## Sr(SH)Cl [C2/m]
r²SCAN+rVV10 results
volume: 25.6 Å³ per atom

## WMn2B4 (001) surface [Immm], Mn termination above B
r2SCAN meta-GGA results
moment within spheres of topmost atoms (Mn): 3.17 μB